First-principles data

We ran r²SCAN on spinel CuFeRh4S8 [F-43m] and found that its antiferromagnetic ordering temperature is 77 K, its mean-field ordering temperature is 104 K, its paramagnetic Curie temperature θp is -112 K and its magnon bandwidth is 12 meV.
When the 197Au Mössbauer parameters of intermetallic Cu3Au2 [Immm] is calculated with r²SCAN, the ΔEQ(Au) is -1.12 mm/s, the principal EFG component Vzz at the Au site is -9.38 ×10²¹ V/m² and the asymmetry parameter of the electric field gradient at Au is 0.90.
We ran r2SCAN+rVV10 with HSE06 band edges on Fm-3m GeTe(110) on I-42d ZnGeAs2(101) (remark: this method missed its lab check) and found that its VBM of GeTe relative to ZnGeAs2 is 0.37 eV and its CBM of GeTe relative to ZnGeAs2 is -0.39 eV.
We ran HSE06 on C incorporated on the O sublattice adjacent to Al incorporated on the Si sublattice (CO–AlSi) in quartz (silica) [P3221] (remark: Al_Si–C_O(-3) is lower with its parts further apart; Al_Si–C_O(-3) may not be converged) and found that its total magnetic moment in charge state -3 is 0 μ_B.
We ran r2SCAN+rVV10 on C12H11Cl2HgNOS [P-1] and found that its principal EFG component Vzz at the Hg site is -50.8 ×10²¹ V/m² and its asymmetry parameter of the electric field gradient at Hg is 0.42.
We ran r2SCAN+rVV10 with HSE06 band edges on a cubic GaAs(100)/tetragonal ZnSnAs2(100) stack, fit 3 (remark: not checked against measurements) and found that its VBM of GaAs relative to ZnSnAs2 is -0.13 eV and its CBM of GaAs relative to ZnSnAs2 is 0.53 eV.
When rubidium mercury cadmium bromide (RbHgCdBr5) [C2/c] is calculated with r2SCAN+rVV10, the Hg quadrupolar coupling magnitude is 83.9 MHz and the highest Hg NQR frequency is 44.1 MHz.
We ran r²SCAN on lanthanum tantalum nitride (LaTaN3) [C2/m] and found that its ρλ figure of merit along the worst transport axis is 213 ×10⁻¹⁶ Ω m².
We ran r2SCAN with HSE06 band edges on Li incorporated on the Mg sublattice (LiMg) in geikielite (magnesium titanate) (growth conditions most conducive to defect formation) and found that its midgap formation energy is 0.31 eV.
When Ag at an interstitial site (Ag_i) in LaAlO3 glass is calculated with HSE06 (remark: this method missed its lab check; a learned potential made the glass), the standard deviation of the site distribution of vertical levels for the +3 to +2 transition, referenced to the valence band top is 1.38 eV.
We ran r²SCAN on a neutral vacant Sc site (VSc) in scandium nickel platinum carbide (Sc2NiPtC) [P4/mmm] (scandium chemical potential at its upper limit) (remark: ends as Pt on Sc's site beside a vacancy of Pt) and found that its formation enthalpy is 3.34 eV.
We ran r2SCAN with HSE06 band edges on Au on the Ba site (AuBa) in barium silver gold oxide (Ba4AgAuO6) [Cmcm] (8g site at (0.15, 0.93, 0.25)) and found that its trap depth Ec − Et (3-/1-) is 0.65 eV.
We ran r2SCAN with spin–orbit coupling on RbFe(SeO4)2 [P321] and found that its orbital moment per Fe atom (M ∥ c) is 0.014 μ_B and its orbital moment per Fe atom (M ∥ a) is 0.015 μ_B.
We ran r²SCAN on Al on Si's site next to B on Si's site in diamond cubic Si [Fd-3m] and found that its lowest energy found at a separation of 3.85 Å relative to the nearest-neighbor pair (charge state -2) is 0.04 eV, its lowest energy found at a separation of 4.52 Å relative to the nearest-neighbor pair (charge state -2) is 0.02 eV and its lowest energy found at a separation of 5.45 Å relative to the nearest-neighbor pair (charge state -2) is -0.03 eV.
We ran r²SCAN on the 193Ir Mössbauer parameters of intermetallic Y2MgIr2 [Immm] and found that its ΔEQ(Ir) is -4.87 mm/s, its principal EFG component Vzz at the Ir site is -31.2 ×10²¹ V/m² and its asymmetry parameter of the electric field gradient at Ir is 0.29.
We ran r2SCAN with HSE06 band edges on La incorporated on the Ba sublattice (LaBa) in norsethite barium magnesium carbonate [R-3c] (growth conditions most conducive to defect formation) (remark: further charges may be stable) and found that its midgap formation energy is 0.94 eV.